crystal & space group & experiment & theory & remark & result \\
\hline
In$_2$PAs & Pmn2$_1$ & - & PET-OMat-S+D3(BJ) (machine-learned potential) & - & isotropic shear modulus μ (Hill approximation) 28.18 GPa; isotropic Young's modulus in the Voigt–Reuss–Hill (VRH) scheme 72.86 GPa; polycrystalline Poisson's ratio ν (Hill average) 0.292; hardness (Vickers, empirical estimate) 4.256 GPa; polycrystalline longitudinal sound velocity 4.317 km s⁻¹; isotropic aggregate V$_S$ 2.338 km s⁻¹ \\
CaZnO$_2$ & P-4m2 & - & SevenNet-l3i5 (machine-learned potential) & - & isotropic shear modulus μ (Hill approximation) 20.66 GPa; isotropic Young's modulus in the Voigt–Reuss–Hill (VRH) scheme 57.60 GPa; second-order elastic constant C$_{11}$ 150.2 GPa; second-order elastic constant C$_{12}$ 64.59 GPa; second-order elastic constant C$_{13}$ 86.37 GPa; second-order elastic constant C$_{33}$ 85.21 GPa \\
Al$_2$TaNbSe$_8$ & C2/m & - & SevenNet-0 (machine-learned potential) & - & isotropic shear modulus μ (Hill approximation) 25.37 GPa; isotropic Young's modulus in the Voigt–Reuss–Hill (VRH) scheme 64.22 GPa \\
S & P3$_1$21 & S (Fddd): Young's modulus 19.5 GPa; S (orthorhombic, Fddd): shear modulus 5.3 GPa (single crystal, 298 K, isotropic aggregate value) & PBE+D4 & - & isotropic shear modulus μ (Hill approximation) 11.21 GPa; isotropic Young's modulus in the Voigt–Reuss–Hill (VRH) scheme 28.26 GPa; second-order elastic constant C$_{11}$ 18.21 GPa; second-order elastic constant C$_{12}$ 6.73 GPa; second-order elastic constant C$_{13}$ 15.63 GPa \\
Ba$_4$ZrSn$_3$O$_{12}$ & Im-3m & - & SevenNet-0 (machine-learned potential) & - & isotropic shear modulus μ (Hill approximation) 83.62 GPa; isotropic Young's modulus in the Voigt–Reuss–Hill (VRH) scheme 209.7 GPa; second-order elastic constant C$_{11}$ 255.9 GPa; second-order elastic constant C$_{12}$ 85.29 GPa; second-order elastic constant C$_{44}$ 82.50 GPa; polycrystalline Poisson's ratio ν (Hill average) 0.254 \\
TaRuN & P4/nmm & - & PET-OMat-S (machine-learned potential) & - & isotropic shear modulus μ (Hill approximation) 161.3 GPa; isotropic Young's modulus in the Voigt–Reuss–Hill (VRH) scheme 407.0 GPa; second-order elastic constant C$_{11}$ 493.2 GPa; second-order elastic constant C$_{12}$ 244.8 GPa; second-order elastic constant C$_{13}$ 158.9 GPa; second-order elastic constant C$_{33}$ 465.8 GPa \\
Fe$_2$CoMn & P4/mmm & - & PET-OMat-S (machine-learned potential) & - & isotropic shear modulus μ (Hill approximation) 84.91 GPa; isotropic Young's modulus in the Voigt–Reuss–Hill (VRH) scheme 222.6 GPa; second-order elastic constant C$_{11}$ 269.3 GPa; second-order elastic constant C$_{12}$ 170.3 GPa; second-order elastic constant C$_{13}$ 155.2 GPa; second-order elastic constant C$_{33}$ 263.6 GPa \\
NbZr$_2$W$_3$N$_6$ & P3m1 & - & MACE-MPA-0 (machine-learned potential) & - & isotropic shear modulus μ (Hill approximation) 47.15 GPa; isotropic Young's modulus in the Voigt–Reuss–Hill (VRH) scheme 132.9 GPa; second-order elastic constant C$_{11}$ 355.4 GPa; second-order elastic constant C$_{12}$ 289.7 GPa; second-order elastic constant C$_{13}$ 183.8 GPa; second-order elastic constant C$_{33}$ 259.9 GPa \\
CoAgAl5 & Cm & - & MACE-MPA-0 (machine-learned potential) & - & isotropic shear modulus μ (Hill approximation) 31.22 GPa; isotropic Young's modulus in the Voigt–Reuss–Hill (VRH) scheme 83.92 GPa; polycrystalline Poisson's ratio ν (Hill average) 0.344; polycrystalline longitudinal sound velocity 5.279 km s⁻¹; isotropic aggregate V$_S$ 2.574 km s⁻¹; Debye temperature (elastic) 347.6 K \\
Cs4SnS4 & P-43m & - & PET-MAD-S 1.6 (machine-learned potential) & - & isotropic shear modulus μ (Hill approximation) 8.95 GPa; isotropic Young's modulus in the Voigt–Reuss–Hill (VRH) scheme 22.38 GPa; second-order elastic constant C$_{11}$ 28.94 GPa; second-order elastic constant C$_{12}$ 7.97 GPa; second-order elastic constant C$_{44}$ 8.05 GPa; polycrystalline Poisson's ratio ν (Hill average) 0.251 \\
TaNb$_3$CB$_3$ & R3m & - & MACE-MPA-0 (machine-learned potential) & - & isotropic shear modulus μ (Hill approximation) 184.9 GPa; isotropic Young's modulus in the Voigt–Reuss–Hill (VRH) scheme 458.5 GPa; second-order elastic constant C$_{11}$ 528.7 GPa; second-order elastic constant C$_{12}$ 163.4 GPa; second-order elastic constant C$_{13}$ 194.0 GPa; second-order elastic constant C$_{33}$ 484.0 GPa \\
Al$_4$PN$_3$ & P-43m & - & GGA-PBE & doubtful & isotropic shear modulus μ (Hill approximation) 74.67 GPa; isotropic Young's modulus in the Voigt–Reuss–Hill (VRH) scheme 191.9 GPa; second-order elastic constant C$_{11}$ 215.6 GPa; second-order elastic constant C$_{12}$ 115.6 GPa; second-order elastic constant C$_{44}$ 97.66 GPa; polycrystalline Poisson's ratio ν (Hill average) 0.285 \\